First-principles data

[r2SCAN] NiCoTi₂ [P4/mmm, #123]: absorption of a small sphere in water (400 to 700 nm) = 10 μm²/μm³, absorption of a small sphere in water (700 to 1350 nm) = 7.0 μm²/μm³